* Mg3CdSe4 (space group P-43m), (210) surface: r²SCAN γ$_{surf}$ 0.74 J m⁻²
* RhTe$_2$ (210) (space group Pa$\bar{3}$): r²SCAN γ$_{surf}$ 0.55 J m⁻²
* YMoB4 (space group Pbam), (110) surface: r²SCAN+rVV10 γ$_{surf}$ 3.02 J m⁻²
* Nb3B2 (space group P4/mbm), (201) surface: r²SCAN γ$_{surf}$ 2.95 J m⁻²